Calculated properties

An N atom (in NH2; bonded to 2 H, and to 2 Ga of the surface) of the adsorbed product of the step NH3 → NH2* + H* (NH3 dissociates at a bond to H) on clean (010) surface of β-Ga₂O₃ (coverage 0.73 per nm²) was studied in HSE06 ΔSCF on r2SCAN+rVV10 geometries (remark: its lab check passed, but had no case like this; the surface is metastable, as it has a lower form; the product may have lower forms), where its N 1s binding energy (referenced to the vacuum level of the adsorbate-free surface, calibrated to one measured line) equals 405.35 eV.
Within BEEF-vdW on rev-vdW-DF2 geometries, an ordered monolayer of the phosphonic acid C6H2F5O3P (R-PO(OH)2 → RPO3H* + ½ H2, R = pentafluorophenyl) on bare NiAl(110) (4.33 molecules per nm², 2 per cell) (remark: this kind of calculation missed its lab check; such changes were mostly too negative) is found to have a work function change upon coating of -0.33 eV.
A Si atom (bonded to 3 H and Si; one of 2 alike) of gaseous trisilane (Si3H8) (isolated molecule) was studied in CCSD(T) with a fixed core hole on r2SCAN+rVV10 geometries, where its Si 2p3/2 CLS relative to Si coordinated to 4 H in an isolated SiH₄ molecule equals -0.63 eV.
An H atom (neighbours In at 1.83 Å (which has 4 O), Zn at 2.16 Å (4 O); nearest O at 2.63 and 2.78 Å) at an O vacancy holding two H (charge 0; as two H on metals; the missing O was bonded to 3 In; nearest metals In at 2.0 Å, In at 2.1 Å, In at 2.2 Å, In at 3.3 Å and Zn at 3.3 Å) in amorphous InZnO_x (In/Zn = 5/1) was studied in r²SCAN (remark: such values missed their lab check, which had only other elements; a learned potential made the glass), where its nuclear quadrupole coupling constant C_Q of ²H equals 0.045 MHz and its asymmetry parameter η of the electric field gradient tensor equals 0.17.